Relaxed structures from a DFT study of interstitial O near the interface of SiO2 on Si3N4

They can include metastable forms and reference structures, such as a clean host or a free molecule. Learned potentials proposed many of the starting structures, and made any amorphous part.

A periodic cell (H11N81O76Si97, charge -1, net moment 1 μB), relaxed in r2SCAN:
265
Lattice="11.3 0 0 0 11.3 0 0.0291 0.0511 25.4063" pbc="T T T"
Si 3.342 9.718 0.014
O 6.653 10.193 0.148
Si 6.959 8.615 0.221
O 9.081 5.901 0.339
N 1.872 6.473 0.321
O 10.503 10.585 0.378
N 10.829 7.882 0.464
Si 9.813 2.217 0.718
N 4.248 8.363 0.677
O 5.054 5.943 0.755
N 1.804 9.316 0.768
O 0.021 2.726 0.872
Si 5.551 11.049 0.943
Si 6.161 4.816 1.083
Si 1.566 1.652 1.182
N 8.468 3.119 1.276
Si 3.522 3.908 1.398
Si 10.066 6.63 1.397
O 2.877 0.445 1.51
N 6.279 1.113 1.568
N 5.13 3.565 1.768
N 6.629 8.052 1.84
N 9.271 0.848 1.895
O 2.547 2.736 1.899
Si 7.813 1.64 2.008
N 11.266 5.535 1.999
Si 1.591 6.176 1.953
Si 10.617 11.123 1.955
Si 5.001 8.54 2.247
N 0.611 0.889 2.398
N 2.814 5.09 2.382
N 7.171 5.319 2.396
N 4.929 10.244 2.38
Si 1.386 9.249 2.516
Si 5.57 2.19 2.737
Si 8.117 3.925 2.756
H 10.367 8.963 2.827
N 11.033 9.729 2.849
Si 7.402 6.969 2.925
N 9.167 7.143 2.874
Si 3.613 11.221 2.87
N 1.548 7.594 3.042
N 7.145 2.586 3.367
Si 11.02 4.678 3.465
H 3.452 7.411 3.507
N 2.406 10.177 3.579
N 4.38 1.324 3.708
N 9.529 3.925 3.734
N 4.416 7.688 3.653
N 0.898 3.511 3.828
Si 0.678 1.784 3.897
Si 2.414 4.306 3.851
H 9.664 1.713 3.989
Si 9.658 6.778 4.522
N 10.437 1.428 4.567
N 11.172 6.088 4.637
N 6.821 7.409 4.558
Si 1.355 6.986 4.707
N 2.42 5.734 4.753
N 1.975 1.196 4.928
N 3.453 3.588 5.019
Si 3.542 1.927 5.132
N 8.458 5.601 5.124
Si 5.228 7.297 5.114
Si 1.881 10.76 5.107
H 7.413 2.512 5.192
Si 9.046 4.055 5.434
N 0.313 10.47 5.697
Si 10.268 0.368 5.818
N 9.243 7.843 5.831
Si 7.777 6.883 5.907
N 8.046 2.773 5.96
Si 3.315 5.049 5.963
N 4.869 5.744 6.01
N 1.855 7.76 6.215
N 3.053 10.2 6.279
N 8.903 10.736 6.289
H 10.88 5.012 6.352
H 5.541 10.735 6.428
N 10.191 4.325 6.639
N 5.063 8.335 6.55
N 4.172 1.588 6.724
Si 3.351 8.579 6.804
Si 9.279 9.13 6.891
Si 4.27 11.184 6.986
N 10.72 0.886 7.361
N 2.288 5.214 7.386
Si 5.792 5.326 7.415
N 7.007 6.603 7.396
Si 0.354 10.679 7.396
Si 7.462 2.538 7.546
N 6.057 3.594 7.66
Si 1.828 6.838 7.733
Si 6.321 8.179 7.846
N 7.686 9.208 7.76
Si 7.973 10.94 7.763
N 6.796 0.916 7.938
N 10.746 9.324 7.96
Si 4.673 2.601 8.107
N 1.627 0.247 8.174
Si 10.252 3.829 8.229
N 0.588 3.194 8.281
N 3.164 7.732 8.332
Si 0.531 1.533 8.433
N 8.921 2.755 8.513
Si 1.958 4.103 8.633
N 4.218 10.881 8.719
N 4.902 5.584 8.84
N 3.263 3.13 8.91
N 0.58 6.984 8.94
N 8.875 11.203 9.206
Si 5.661 0.415 9.252
Si 0.226 8.635 9.298
Si 4.292 7.048 9.44
Si 2.596 10.993 9.448
N 5.611 8.181 9.468
Si 9.4 1.504 9.598
N 10.211 4.895 9.576
H 5.282 5.021 9.593
N 5.098 1.902 9.734
N 1.687 9.572 9.874
N 11.085 1.317 9.996
H 9.363 4.856 10.123
N 1.697 4.861 10.173
Si 0.236 5.769 10.193
N 6.459 10.686 10.318
Si 3.561 2.321 10.432
N 2.413 1.013 10.695
Si 8.047 11.213 10.689
Si 5.858 9.17 10.845
N 10.888 8.71 10.893
N 8.432 1.614 11.001
N 3.862 6.512 11.038
H 8.778 7.074 11.036
Si 0.647 0.886 11.386
Si 2.918 5.04 11.354
Si 1.162 9.23 11.465
N 3.649 3.492 11.733
N 11.146 6.269 11.832
Si 9.958 7.562 11.761
O 7.032 8.763 11.933
N 4.458 9.195 11.925
N 8.694 10.78 12.247
Si 3.752 7.656 12.319
N 0.942 10.692 12.284
N 2.02 8.022 12.396
Si 9.068 1.193 12.509
N 10.772 1.602 12.617
O 2.218 5.426 12.785
O 5.586 4.748 12.938
Si 1.133 6.62 12.921
Si 7.43 9.954 13.01
N 6.078 11.075 13.058
Si 4.507 3.546 13.271
N 9.602 8.175 13.321
Si 4.602 10.254 13.334
H 10.167 8.995 13.523
O 3.257 11.142 13.549
O 5.393 2.254 13.62
O 8.025 1.654 13.698
N 4.636 7.064 13.764
Si 1.695 10.746 13.805
Si 5.991 5.975 13.913
O 7.441 6.761 13.884
Si 6.494 1.156 13.983
Si 0.099 1.863 14.155
O 1.182 3.051 14.212
O 0.806 6.868 14.501
Si 8.404 7.942 14.52
O 0.898 0.541 14.649
O 3.582 3.741 14.64
O 1.518 9.412 14.665
N 7.567 9.446 14.659
N 4.839 9.548 14.921
O 10.231 2.119 15.218
O 6.183 5.166 15.317
Si 4.493 7.919 15.263
Si 2.238 3.249 15.44
Si 1.5 8.006 15.44
O 6.38 0.533 15.497
Si 6.286 10.188 15.647
O 3.018 7.623 15.842
O 9.106 7.728 15.956
O 2.439 1.822 16.247
O 5.594 7.383 16.357
O 1.49 4.292 16.485
Si 6.304 5.951 16.722
Si 10.224 1.902 16.813
O 10.476 5.731 16.823
O 0.737 8.223 16.835
O 8.758 1.39 17.188
Si 9.287 6.747 17.227
O 0.103 0.915 17.279
O 7.799 6.081 17.338
O 6.195 9.934 17.255
Si 1.71 0.835 17.374
Si 0.155 4.584 17.409
O 10.498 3.299 17.535
O 1.973 10.505 17.475
O 5.455 5.077 17.741
Si 1.216 9.175 18.074
O 4.694 2.728 18.365
O 7.294 3.195 18.498
Si 7.979 1.726 18.558
O 9.668 7.457 18.644
Si 5.847 10.716 18.64
O 4.381 0.089 18.743
O 2.28 1.505 18.735
Si 5.82 3.845 18.712
O 6.823 0.666 18.774
O 11.133 9.63 18.788
O 0.523 4.968 18.913
Si 3.848 1.576 19.136
O 2.112 8.22 19.059
Si 9.973 8.782 19.546
O 9.042 1.499 19.742
O 8.566 9.555 19.708
O 6.044 9.773 19.946
O 3.869 6.391 20.103
O 5.814 4.529 20.168
Si 2.522 7.282 20.342
Si 0.754 4.817 20.504
O 3.973 2.021 20.677
O 1.904 3.696 20.668
Si 7.404 9.777 20.841
O 1.327 6.301 20.865
Si 4.885 5.521 21.055
O 10.519 8.63 21.074
Si 9.002 0.921 21.258
O 10.727 4.37 21.355
Si 3.171 3.153 21.517
O 7.701 11.249 21.499
O 10.279 11.272 21.533
O 2.873 8.269 21.559
O 4.039 4.46 21.944
O 5.815 6.491 21.934
O 7.36 8.612 21.959
O 9.042 2.286 22.119
Si 10.837 9.87 22.114
O 1.135 10.095 22.228
Si 10.135 3.41 22.571
O 2.693 2.389 22.816
Si 6.872 7.323 22.846
Si 2.148 8.969 22.798
O 0.062 2.547 23.153
O 8.125 6.366 23.235
O 10.173 9.487 23.526
O 9.401 4.245 23.744
O 1.204 7.999 23.703
Si 1.507 2.828 23.809
O 1.515 4.526 23.778
O 3.27 9.462 23.81
O 3.733 6.463 23.951
Si 8.393 5.299 24.449
N 6.19 7.77 24.352
Si 2.588 5.455 24.583
H 9.547 1.731 24.794
O 1.808 1.754 24.98
O 6.971 4.729 25.03
Si 4.76 7.142 25.054
Si 10.022 9.253 25.121
O 3.406 4.215 25.235
Si 1.159 7.988 25.333
O 8.552 8.676 25.341
N 4.267 11.226 25.274

A periodic cell (H11N81O76Si97, charge -1, net moment 1 μB), relaxed in r2SCAN:
265
Lattice="11.3 0 0 0 11.3 0 0.0291 0.0511 25.4063" pbc="T T T"
Si 3.319 9.614 0.062
O 6.514 10.132 0.087
Si 6.95 8.575 0.206
O 9.061 5.908 0.34
N 1.854 6.469 0.319
O 10.514 10.6 0.329
N 4.047 11.151 0.327
N 10.806 7.882 0.444
Si 9.642 2.249 0.675
N 4.252 8.303 0.704
O 5.048 5.883 0.759
N 1.792 9.301 0.788
O 11.095 2.946 0.883
Si 1.179 2.045 1.09
Si 6.177 4.767 1.085
Si 5.588 10.949 1.088
N 8.327 3.108 1.292
Si 3.512 3.881 1.358
Si 10.059 6.629 1.399
O 3.329 0.425 1.473
N 6.285 1.045 1.636
N 9.275 0.872 1.831
O 2.493 2.692 1.762
N 5.114 3.507 1.751
N 6.65 7.983 1.81
Si 10.649 11.153 1.895
N 11.259 5.53 1.994
Si 1.581 6.169 1.954
Si 7.797 1.609 2.085
N 0.667 0.938 2.254
Si 5.03 8.429 2.283
N 2.797 5.049 2.361
N 7.15 5.294 2.422
Si 1.399 9.242 2.528
N 5.074 10.114 2.541
Si 5.553 2.16 2.768
Si 8.081 3.909 2.807
N 11.062 9.784 2.82
Si 7.421 6.943 2.942
N 9.179 7.131 2.875
H 10.374 9.04 2.879
N 1.536 7.589 3.039
Si 3.77 11.123 2.982
N 7.12 2.562 3.419
Si 11.018 4.666 3.465
H 3.609 7.016 3.473
N 2.423 10.207 3.547
N 9.53 3.887 3.735
N 4.442 7.556 3.654
N 4.404 1.286 3.758
N 0.906 3.484 3.775
Si 0.723 1.75 3.864
Si 2.419 4.296 3.858
H 9.734 1.895 4.126
N 10.485 1.329 4.486
Si 9.684 6.768 4.528
N 11.194 6.062 4.625
N 6.853 7.412 4.561
N 2.447 5.725 4.737
Si 1.379 6.979 4.713
N 1.993 1.182 4.906
N 3.46 3.574 5.005
N 8.474 5.592 5.11
Si 5.267 7.259 5.143
Si 1.907 10.749 5.119
Si 3.55 1.917 5.165
H 7.453 2.482 5.23
Si 9.066 4.056 5.463
N 0.344 10.449 5.682
Si 10.308 0.354 5.823
N 9.285 7.827 5.83
Si 7.813 6.885 5.916
N 8.112 2.74 5.971
Si 3.337 5.04 5.969
N 4.901 5.712 6.007
N 1.878 7.75 6.204
N 3.108 10.184 6.231
N 8.947 10.715 6.29
H 5.593 10.756 6.282
H 10.892 5.031 6.393
N 5.096 8.323 6.541
N 4.206 1.577 6.715
N 10.213 4.325 6.654
Si 3.383 8.568 6.801
Si 9.325 9.115 6.903
Si 4.349 11.161 6.933
N 10.766 0.873 7.358
N 2.303 5.2 7.369
Si 5.832 5.302 7.422
N 7.034 6.593 7.39
Si 0.387 10.665 7.397
Si 7.518 2.507 7.569
N 6.113 3.578 7.636
Si 1.846 6.825 7.734
N 7.728 9.189 7.758
Si 8.034 10.925 7.782
N 6.844 0.884 7.906
Si 6.354 8.172 7.863
N 10.787 9.302 7.946
Si 4.721 2.595 8.102
N 1.665 0.214 8.157
N 0.636 3.16 8.249
Si 10.298 3.788 8.242
N 3.194 7.709 8.311
Si 0.567 1.498 8.483
N 8.97 2.717 8.527
Si 1.991 4.079 8.629
N 4.297 10.819 8.634
N 4.936 5.57 8.835
N 3.323 3.143 8.898
N 0.595 6.973 8.923
Si 5.698 0.384 9.216
N 8.917 11.184 9.23
Si 0.27 8.631 9.304
Si 4.313 7.03 9.44
Si 2.668 10.958 9.421
N 5.63 8.163 9.468
N 10.233 4.881 9.561
H 5.277 4.987 9.59
Si 9.447 1.488 9.664
N 5.17 1.889 9.681
N 1.729 9.543 9.863
N 11.129 1.337 10.042
N 1.714 4.857 10.148
H 9.421 4.77 10.15
Si 0.252 5.761 10.181
N 6.47 10.66 10.303
Si 3.628 2.273 10.408
N 2.604 0.919 10.605
Si 8.049 11.196 10.699
N 10.902 8.725 10.879
Si 5.845 9.163 10.85
N 8.391 1.596 11.002
N 3.862 6.503 11.025
H 8.79 7.095 10.995
Si 2.923 5.019 11.34
Si 0.734 1.098 11.526
Si 1.163 9.291 11.466
N 3.668 3.479 11.702
Si 9.964 7.577 11.736
N 11.147 6.275 11.806
N 4.433 9.191 11.912
O 6.997 8.744 11.95
Si 3.73 7.651 12.305
N 0.928 10.744 12.276
N 8.633 10.778 12.275
N 2.011 8.039 12.397
Si 8.967 1.202 12.554
N 10.591 1.633 12.696
O 2.215 5.431 12.76
Si 1.128 6.629 12.902
O 5.578 4.715 12.954
Si 7.374 9.95 13.019
N 6.018 11.063 13.066
Si 4.463 3.537 13.27
N 9.587 8.178 13.3
Si 4.543 10.246 13.334
H 10.125 9.021 13.486
O 3.217 11.137 13.594
O 7.907 1.669 13.724
O 5.284 2.22 13.663
N 4.623 7.046 13.75
Si 1.632 10.794 13.807
Si 5.979 5.958 13.906
O 7.432 6.74 13.874
Si 6.402 1.139 14.008
Si 0.024 1.915 14.155
O 1.106 3.113 14.234
O 0.774 6.872 14.48
Si 8.389 7.934 14.495
O 3.53 3.777 14.63
O 0.838 0.59 14.663
O 1.432 9.447 14.671
N 7.528 9.425 14.662
N 4.8 9.526 14.918
Si 4.455 7.901 15.243
O 10.216 2.221 15.287
O 6.172 5.169 15.325
Si 2.188 3.28 15.427
Si 1.456 8.026 15.409
O 6.313 0.503 15.52
Si 6.242 10.157 15.645
O 2.971 7.625 15.805
O 9.093 7.716 15.936
O 2.41 1.853 16.241
O 5.537 7.376 16.366
O 1.472 4.315 16.511
Si 6.272 5.961 16.722
O 10.421 5.705 16.837
O 0.727 8.213 16.837
Si 10.223 1.937 16.855
O 8.749 1.415 17.201
Si 9.256 6.753 17.218
Si 1.686 0.848 17.346
O 0.078 0.91 17.299
O 6.165 9.907 17.263
Si 0.142 4.599 17.43
O 7.758 6.114 17.361
O 1.966 10.518 17.451
O 10.531 3.292 17.659
O 5.434 5.075 17.745
Si 1.203 9.193 18.047
O 4.686 2.717 18.357
O 7.278 3.195 18.528
Si 7.959 1.724 18.56
O 9.651 7.479 18.633
Si 5.83 10.707 18.634
O 2.262 1.502 18.722
Si 5.801 3.843 18.704
O 4.366 0.082 18.762
O 6.811 0.654 18.774
O 11.119 9.659 18.759
O 0.542 5.07 18.912
Si 3.825 1.572 19.116
O 2.09 8.268 19.082
Si 9.973 8.804 19.522
O 9.026 1.487 19.745
O 8.568 9.572 19.73
O 6.035 9.774 19.955
O 3.855 6.434 20.108
O 5.776 4.526 20.166
Si 2.514 7.335 20.355
Si 0.731 4.885 20.497
O 3.932 2.04 20.66
O 1.838 3.721 20.7
Si 7.393 9.789 20.842
O 1.334 6.346 20.909
Si 4.86 5.535 21.037
O 10.554 8.668 21.048
Si 8.98 0.934 21.26
O 10.667 4.458 21.317
Si 3.142 3.176 21.49
O 7.689 11.255 21.521
O 2.895 8.322 21.579
O 10.27 11.31 21.574
O 3.998 4.486 21.931
O 5.806 6.483 21.929
O 7.341 8.625 21.97
O 8.989 2.326 22.096
Si 10.85 9.896 22.099
O 1.147 10.145 22.259
Si 10.079 3.467 22.5
O 2.691 2.408 22.814
Si 6.862 7.321 22.824
Si 2.186 9.037 22.815
O 0.028 2.602 23.035
O 8.13 6.382 23.219
O 10.184 9.46 23.5
Si 1.455 2.889 23.703
O 9.39 4.26 23.738
O 1.484 4.573 23.741
O 1.264 8.049 23.723
O 3.313 9.562 23.839
O 3.728 6.473 23.952
Si 8.384 5.32 24.435
N 6.189 7.726 24.35
Si 2.572 5.47 24.564
H 9.509 1.785 24.726
O 1.592 1.867 24.954
O 6.969 4.732 25.016
Si 4.775 7.091 25.063
Si 10.02 9.261 25.091
O 3.383 4.217 25.199
Si 1.139 7.984 25.339
O 8.533 8.747 25.327

A periodic cell (H11N81O76Si97), relaxed in r2SCAN:
265
Lattice="11.3 0 0 0 11.3 0 0.0291 0.0511 25.4063" pbc="T T T"
Si 6.893 8.669 0.228
O 6.283 10.173 0.196
O 9.093 5.896 0.326
N 1.835 6.479 0.328
O 10.59 10.588 0.276
N 10.745 7.876 0.417
Si 3.219 9.769 0.359
Si 9.676 2.234 0.591
O 5.052 6.014 0.678
N 4.207 8.392 0.781
O 11.108 2.942 0.882
Si 6.208 4.913 0.914
N 1.693 9.264 0.916
Si 1.169 2.001 0.976
N 8.353 3.087 1.181
Si 3.539 3.855 1.194
N 3.774 11.136 1.242
O 2.58 2.578 1.44
N 5.205 3.601 1.417
Si 10.069 6.613 1.401
Si 5.512 10.905 1.386
N 6.324 1.024 1.643
N 9.319 0.855 1.756
N 6.669 7.96 1.794
Si 10.679 11.113 1.843
Si 1.592 6.086 1.944
Si 7.856 1.595 2.029
N 11.26 5.484 1.976
N 0.72 0.884 2.19
N 2.809 4.918 2.323
N 7.18 5.312 2.309
Si 5.058 8.345 2.337
Si 5.68 2.379 2.471
Si 1.283 9.13 2.597
Si 8.124 3.932 2.679
N 10.973 9.755 2.836
Si 7.438 6.926 2.918
N 9.198 7.097 2.892
H 10.23 9.072 2.946
N 5.234 9.956 2.858
Si 3.754 10.836 3.028
N 1.497 7.484 3.061
O 4.26 2.074 3.163
N 7.152 2.632 3.313
Si 11.031 4.593 3.427
H 3.697 6.737 3.402
N 4.425 7.394 3.636
N 2.336 10.068 3.591
N 0.921 3.385 3.685
N 9.532 3.843 3.677
Si 0.675 1.67 3.817
Si 2.449 4.163 3.845
H 9.646 1.731 4.021
N 4.261 0.904 4.057
N 10.425 1.242 4.426
Si 9.686 6.686 4.538
N 11.188 5.954 4.636
N 6.833 7.33 4.557
N 2.448 5.607 4.715
Si 1.375 6.861 4.708
N 1.818 1.098 4.987
N 3.344 3.432 5.128
N 8.463 5.518 5.096
Si 5.243 7.146 5.131
Si 1.824 10.656 5.14
H 7.329 2.474 5.201
Si 3.37 1.774 5.341
Si 9.027 3.965 5.399
N 0.262 10.335 5.701
Si 10.255 0.279 5.782
N 9.267 7.746 5.848
N 8.01 2.694 5.933
Si 7.791 6.8 5.905
Si 3.281 4.939 5.998
N 4.856 5.609 6.013
N 1.854 7.653 6.196
H 10.906 4.852 6.303
N 3.041 10.115 6.272
N 8.888 10.66 6.283
N 5.051 8.224 6.528
H 5.509 10.643 6.491
N 10.195 4.187 6.593
Si 3.345 8.48 6.785
N 4.077 1.481 6.865
Si 9.274 9.056 6.895
Si 4.239 11.077 7.057
N 10.721 0.836 7.309
N 2.251 5.153 7.401
Si 5.78 5.234 7.431
N 6.999 6.513 7.381
Si 0.315 10.61 7.405
Si 7.441 2.456 7.541
N 6.036 3.504 7.677
N 7.678 9.128 7.75
Si 1.803 6.778 7.75
Si 6.317 8.095 7.843
Si 7.953 10.868 7.763
N 6.767 0.843 7.94
N 10.721 9.261 7.981
N 1.6 0.167 8.178
Si 4.652 2.535 8.177
Si 10.242 3.759 8.213
N 0.581 3.13 8.282
N 3.147 7.674 8.325
Si 0.511 1.467 8.422
N 8.905 2.689 8.489
Si 1.936 4.048 8.668
N 4.892 5.527 8.847
N 4.192 10.784 8.777
N 3.259 3.11 8.962
N 0.565 6.937 8.959
N 8.863 11.151 9.194
Si 5.641 0.343 9.277
Si 0.209 8.585 9.326
Si 4.276 6.995 9.442
N 5.607 8.115 9.462
Si 2.565 10.936 9.477
Si 9.378 1.455 9.595
N 10.196 4.836 9.555
H 5.255 4.968 9.611
N 5.071 1.824 9.774
N 1.664 9.519 9.899
N 11.059 1.256 9.982
H 9.311 4.865 10.041
N 1.663 4.808 10.199
Si 0.207 5.719 10.213
N 6.468 10.615 10.309
Si 3.539 2.279 10.475
N 2.378 0.977 10.702
Si 8.047 11.158 10.688
Si 5.85 9.112 10.844
N 10.865 8.668 10.912
N 8.415 1.565 10.995
N 3.829 6.48 11.036
H 8.758 7.028 11.064
Si 0.618 0.852 11.39
Si 2.892 5.009 11.374
Si 1.134 9.198 11.494
N 3.648 3.473 11.751
Si 9.938 7.524 11.787
N 11.129 6.232 11.853
O 7.017 8.723 11.945
N 4.441 9.17 11.906
N 8.691 10.742 12.247
Si 3.737 7.631 12.318
N 0.905 10.665 12.3
N 2.006 8.001 12.42
Si 9.064 1.161 12.507
N 10.763 1.599 12.611
O 2.204 5.411 12.805
O 5.625 4.742 12.928
Si 1.116 6.603 12.953
Si 7.411 9.932 13.007
N 6.066 11.066 13.034
Si 4.538 3.55 13.268
N 9.604 8.165 13.338
Si 4.583 10.249 13.308
H 10.163 8.995 13.509
O 3.234 11.133 13.52
O 5.409 2.249 13.604
O 8.039 1.621 13.704
N 4.651 7.05 13.745
Si 1.674 10.749 13.817
Si 6.013 5.968 13.913
O 7.462 6.757 13.909
Si 6.496 1.141 13.969
Si 0.124 1.91 14.134
O 1.252 3.06 14.136
O 0.802 6.879 14.534
Si 8.407 7.956 14.538
O 0.887 0.568 14.645
O 3.629 3.778 14.635
O 1.507 9.426 14.699
N 7.547 9.446 14.657
N 4.82 9.55 14.892
O 10.309 2.294 15.217
Si 4.505 7.918 15.234
O 6.194 5.168 15.327
Si 2.262 3.305 15.396
O 6.365 0.529 15.482
Si 1.519 8.014 15.469
Si 6.258 10.188 15.633
O 3.041 7.606 15.822
O 9.118 7.799 15.979
O 2.434 1.894 16.234
O 5.636 7.42 16.316
O 1.516 4.382 16.406
Si 6.332 5.992 16.709
Si 10.268 2.054 16.811
O 10.493 5.805 16.824
O 0.836 8.238 16.908
O 8.76 1.62 17.115
Si 9.304 6.813 17.243
O 6.128 9.956 17.242
O 0.089 0.992 17.263
O 7.824 6.123 17.336
Si 1.698 0.924 17.364
Si 0.235 4.705 17.391
O 1.983 10.602 17.464
O 10.625 3.396 17.611
O 5.463 5.173 17.754
Si 1.242 9.283 18.098
O 4.686 2.828 18.349
Si 7.98 1.82 18.506
O 6.847 0.725 18.646
O 7.28 3.281 18.578
Si 5.831 10.801 18.598
O 2.265 1.606 18.728
Si 5.804 3.942 18.728
O 9.677 7.536 18.661
O 11.114 9.738 18.719
O 4.381 0.2 18.751
O 0.691 5.197 18.849
Si 3.833 1.684 19.119
O 2.136 8.465 19.205
Si 9.994 8.887 19.526
O 9.074 1.507 19.648
O 8.582 9.64 19.734
O 6.042 9.883 19.921
O 5.748 4.645 20.175
O 3.893 6.645 20.241
Si 0.801 5.043 20.453
Si 2.553 7.546 20.498
O 3.957 2.161 20.658
O 1.896 3.875 20.692
Si 7.393 9.906 20.819
O 1.366 6.502 20.931
O 10.62 8.786 21.032
Si 4.885 5.661 21.091
Si 8.986 1.04 21.195
O 10.692 4.607 21.188
O 7.671 0.094 21.452
Si 3.175 3.299 21.499
O 10.24 0.102 21.596
O 2.908 8.542 21.741
O 8.975 2.48 21.946
O 4.025 4.6 21.977
O 5.888 6.549 21.972
O 7.313 8.778 21.972
Si 10.842 9.996 22.122
Si 10.083 3.606 22.35
O 1.115 10.315 22.379
O 2.696 2.507 22.799
Si 6.88 7.474 22.846
O 11.315 2.707 22.857
Si 2.199 9.279 22.988
O 8.21 6.628 23.253
O 10.126 9.468 23.468
Si 1.398 2.943 23.623
O 9.41 4.403 23.592
O 1.429 4.636 23.722
O 1.298 8.196 23.804
O 3.658 6.638 23.924
O 3.205 9.918 24.109
N 6.141 7.872 24.337
Si 8.443 5.448 24.351
Si 2.543 5.555 24.501
H 9.601 1.789 24.627
O 1.417 1.817 24.8
O 7.008 4.869 24.873
Si 4.711 7.249 25.039
O 3.411 4.324 25.069
Si 9.993 9.278 25.063
Si 1.106 8.003 25.393
O 8.466 8.957 25.363
